First-principles data

- BaMg4Si3 (P4/mmm): r2SCAN+SOC (remark: The undoped crystal's own electrons and holes change the coefficient by 10 μV/K or more up to 10²¹ per cm³ at 300 K, up to 10²¹ at 600 K and up to 10²¹ at 900 K, and the second set's often at heavier doping and lower temperature too. Those values hang on the overlap, and on giving electrons and holes the same relaxation time. r2SCAN can close a real gap. HSE06 gives these bands no gap) intrinsic carrier concentration at room temperature 2e+20 cm⁻³, intrinsic carrier concentration at 600 K 2.5e+20 cm⁻³, intrinsic carrier concentration at 900 K 3.1e+20 cm⁻³
- Ba2LaZn2TaO8 (P4/mmm, No. 123): r2SCAN+SOC (remark: The undoped crystal's own electrons and holes change the coefficient by 10 μV/K or more up to 10¹⁸ per cm³ at 300 K, up to 10¹⁹ at 600 K and up to 10²⁰ at 900 K, and the second set's often at heavier doping and lower temperature too. Those values, of which some even have their sign reversed, hang on the gap, and on giving electrons and holes the same relaxation time. r2SCAN usually makes a gap too narrow. HSE06 gives these bands a gap of 1.27 eV) intrinsic carrier concentration at room temperature 2.7e+17 cm⁻³, intrinsic carrier concentration at 600 K 6.9e+18 cm⁻³, intrinsic carrier concentration at 900 K 2.4e+19 cm⁻³
- CsCuO (Cmcm, No. 63): r2SCAN+SOC (remark: The undoped crystal's own electrons and holes change the coefficient by 10 μV/K or more up to 10¹⁸ per cm³ at 900 K, and the second set's often at heavier doping and lower temperature too. Those values hang on the gap, and on giving electrons and holes the same relaxation time. r2SCAN usually makes a gap too narrow. HSE06 gives these bands a gap of 2.20 eV) intrinsic carrier concentration at 600 K 1.1e+15 cm⁻³, intrinsic carrier concentration at 900 K 1.2e+17 cm⁻³
- PtGeSe4 (C2/m, No. 12): r2SCAN+SOC (remark: The undoped crystal's own electrons and holes change the coefficient by 10 μV/K or more up to 10¹⁸ per cm³ at 600 K and up to 10¹⁹ at 900 K, and the second set's often at heavier doping and lower temperature too. Those values hang on the gap, and on giving electrons and holes the same relaxation time. r2SCAN usually makes a gap too narrow. HSE06 gives these bands a gap of 0.94 eV) intrinsic carrier concentration at 600 K 2e+17 cm⁻³, intrinsic carrier concentration at 900 K 3.7e+18 cm⁻³
- Ag3VS4 (Pmn21, No. 31): r2SCAN+SOC (remark: The undoped crystal's own electrons and holes change the coefficient by 10 μV/K or more up to 10¹⁸ per cm³ at 600 K and up to 10¹⁹ at 900 K, and the second set's often at heavier doping and lower temperature too. Those values hang on the gap, and on giving electrons and holes the same relaxation time. r2SCAN usually makes a gap too narrow. HSE06 gives these bands a gap of 1.38 eV) intrinsic carrier concentration at 600 K 1.2e+17 cm⁻³, intrinsic carrier concentration at 900 K 3.5e+18 cm⁻³
- Hf2Pt2GaSb (I-42d, No. 122): HSE06+SOC intrinsic carrier concentration at 600 K 9.7e+14 cm⁻³, intrinsic carrier concentration at 900 K 9.9e+16 cm⁻³
- Sn3As2S6 (P-3, No. 147): r2SCAN+SOC (remark: The undoped crystal's own electrons and holes change the coefficient by 10 μV/K or more up to 10¹⁸ per cm³ at 600 K and up to 10¹⁹ at 900 K, and the second set's often at heavier doping and lower temperature too. Those values hang on the gap, and on giving electrons and holes the same relaxation time. r2SCAN usually makes a gap too narrow. HSE06 gives these bands a gap of 0.76 eV) intrinsic carrier concentration at room temperature 1.9e+15 cm⁻³, intrinsic carrier concentration at 600 K 6.3e+17 cm⁻³, intrinsic carrier concentration at 900 K 5.5e+18 cm⁻³
- CaGaGe (P63/mmc, No. 194): HSE06+SOC intrinsic carrier concentration at room temperature 7.8e+20 cm⁻³, intrinsic carrier concentration at 600 K 8.2e+20 cm⁻³, intrinsic carrier concentration at 900 K 8.7e+20 cm⁻³
- ZnGeAsP (Cc, No. 9): r2SCAN+SOC intrinsic carrier concentration at 600 K 5.9e+14 cm⁻³, intrinsic carrier concentration at 900 K 6e+16 cm⁻³
- Cd2ZnTe2Se (Cmc21, No. 36): r2SCAN+SOC intrinsic carrier concentration at 600 K 1.3e+14 cm⁻³, intrinsic carrier concentration at 900 K 1.2e+16 cm⁻³
- RbCuO (I4/mmm, No. 139): r2SCAN+SOC (remark: The undoped crystal's own electrons and holes change the coefficient by 10 μV/K or more up to 10¹⁸ per cm³ at 900 K, and the second set's often at heavier doping and lower temperature too. Those values hang on the gap, and on giving electrons and holes the same relaxation time. r2SCAN usually makes a gap too narrow; The holes are so heavy that they may hop rather than move in bands, which the calculation assumes) intrinsic carrier concentration at 900 K 3.8e+16 cm⁻³
- MgNi2H3 (Cmce): r2SCAN+SOC (remark: The undoped crystal's own electrons and holes change the coefficient by 10 μV/K or more up to 10²⁰ per cm³ at 300 K, up to 10²¹ at 600 K and up to 10²¹ at 900 K, and the second set's often at heavier doping and lower temperature too. Those values hang on the overlap, and on giving electrons and holes the same relaxation time. r2SCAN can close a real gap) intrinsic carrier concentration at room temperature 4.5e+21 cm⁻³, intrinsic carrier concentration at 600 K 4.5e+21 cm⁻³, intrinsic carrier concentration at 900 K 4.6e+21 cm⁻³
- SrBiO3 (R-3c, No. 167): HSE06+SOC intrinsic carrier concentration at room temperature 9e+20 cm⁻³, intrinsic carrier concentration at 600 K 9.4e+20 cm⁻³, intrinsic carrier concentration at 900 K 1e+21 cm⁻³
- YTe2 (P4/nmm): r2SCAN+SOC (remark: The undoped crystal's own electrons and holes change the coefficient by 10 μV/K or more up to 10²⁰ per cm³ at 300 K, up to 10²¹ at 600 K and up to 10²¹ at 900 K, and the second set's often at heavier doping and lower temperature too. Those values hang on the overlap, and on giving electrons and holes the same relaxation time. r2SCAN can close a real gap) intrinsic carrier concentration at room temperature 2.9e+21 cm⁻³, intrinsic carrier concentration at 600 K 2.9e+21 cm⁻³, intrinsic carrier concentration at 900 K 2.9e+21 cm⁻³
- alpha-AuSe: r2SCAN+SOC (remark: The undoped crystal's own electrons and holes change the coefficient by 10 μV/K or more up to 10²¹ per cm³ at 300 K, up to 10²¹ at 600 K and up to 10²¹ at 900 K, and the second set's often at heavier doping and lower temperature too. Those values, of which some even have their sign reversed, hang on the overlap, and on giving electrons and holes the same relaxation time. r2SCAN can close a real gap. HSE06 gives these bands no gap) intrinsic carrier concentration at room temperature 4e+20 cm⁻³, intrinsic carrier concentration at 600 K 4.3e+20 cm⁻³, intrinsic carrier concentration at 900 K 4.7e+20 cm⁻³
- dipotassium rhodizonate (KC3O3): HSE06+SOC intrinsic carrier concentration at 900 K 1.8e+16 cm⁻³
- EuGe2-type CaSi2 (P-3m1): r2SCAN+SOC (remark: The undoped crystal's own electrons and holes change the coefficient by 10 μV/K or more up to 10²¹ per cm³ at 300 K, up to 10²¹ at 600 K and up to 10²¹ at 900 K, and the second set's often at heavier doping and lower temperature too. Those values, of which some even have their sign reversed, hang on the overlap, and on giving electrons and holes the same relaxation time. r2SCAN can close a real gap) intrinsic carrier concentration at room temperature 1.2e+21 cm⁻³, intrinsic carrier concentration at 600 K 1.2e+21 cm⁻³, intrinsic carrier concentration at 900 K 1.2e+21 cm⁻³
- ScCuSi (P-62m, No. 189): r2SCAN+SOC (remark: The undoped crystal's own electrons and holes change the coefficient by 10 μV/K or more up to 10²¹ per cm³ at 300 K, up to 10²¹ at 600 K and up to 10²¹ at 900 K, and the second set's often at heavier doping and lower temperature too. Those values, of which some even have their sign reversed, hang on the overlap, and on giving electrons and holes the same relaxation time. r2SCAN can close a real gap. HSE06 gives these bands no gap) intrinsic carrier concentration at room temperature 9.2e+20 cm⁻³, intrinsic carrier concentration at 600 K 9.7e+20 cm⁻³, intrinsic carrier concentration at 900 K 1.1e+21 cm⁻³
- Zr2Al4C5 (R-3m, No. 166): r2SCAN+SOC (remark: The undoped crystal's own electrons and holes change the coefficient by 10 μV/K or more up to 10²¹ per cm³ at 300 K, up to 10²¹ at 600 K and up to 10²¹ at 900 K, and the second set's often at heavier doping and lower temperature too. Those values, of which some even have their sign reversed, hang on the overlap, and on giving electrons and holes the same relaxation time. r2SCAN can close a real gap. HSE06 gives these bands no gap) intrinsic carrier concentration at room temperature 1.3e+21 cm⁻³, intrinsic carrier concentration at 600 K 1.3e+21 cm⁻³, intrinsic carrier concentration at 900 K 1.4e+21 cm⁻³
- Co2PdNb4Se12 (C2/m, No. 12): r2SCAN+SOC (remark: The undoped crystal's own electrons and holes change the coefficient by 10 μV/K or more up to 10²⁰ per cm³ at 300 K, up to 10²¹ at 600 K and up to 10²¹ at 900 K, and the second set's often at heavier doping and lower temperature too. Those values, of which some even have their sign reversed, hang on the overlap, and on giving electrons and holes the same relaxation time. r2SCAN can close a real gap. HSE06 gives these bands no gap) intrinsic carrier concentration at room temperature 9.4e+19 cm⁻³, intrinsic carrier concentration at 600 K 1.9e+20 cm⁻³, intrinsic carrier concentration at 900 K 2.9e+20 cm⁻³
- SnS (Cmcm, No. 63): HSE06+SOC intrinsic carrier concentration at 900 K 4e+16 cm⁻³
- Na2AuSb (Cmcm, No. 63): r2SCAN+SOC (remark: The undoped crystal's own electrons and holes change the coefficient by 10 μV/K or more up to 10¹⁹ per cm³ at 600 K and up to 10¹⁹ at 900 K, and the second set's often at heavier doping and lower temperature too. Those values, of which some even have their sign reversed, hang on the gap, and on giving electrons and holes the same relaxation time. r2SCAN usually makes a gap too narrow. HSE06 gives these bands a gap of 0.53 eV) intrinsic carrier concentration at room temperature 8.2e+15 cm⁻³, intrinsic carrier concentration at 600 K 1.1e+18 cm⁻³, intrinsic carrier concentration at 900 K 8.1e+18 cm⁻³
- AgF (P63/mmc, No. 194): r2SCAN+SOC (remark: The undoped crystal's own electrons and holes change the coefficient by 10 μV/K or more up to 10¹⁹ per cm³ at 300 K, up to 10²⁰ at 600 K and up to 10²¹ at 900 K, and the second set's often at heavier doping and lower temperature too. Those values, of which some even have their sign reversed, hang on the gap, and on giving electrons and holes the same relaxation time. r2SCAN usually makes a gap too narrow. HSE06 gives these bands a gap of 1.43 eV) intrinsic carrier concentration at room temperature 2.8e+18 cm⁻³, intrinsic carrier concentration at 600 K 3.2e+19 cm⁻³, intrinsic carrier concentration at 900 K 8.8e+19 cm⁻³
- Ag2SiTe2Se (Cmc21, No. 36): HSE06+SOC intrinsic carrier concentration at 600 K 1e+15 cm⁻³, intrinsic carrier concentration at 900 K 7.8e+16 cm⁻³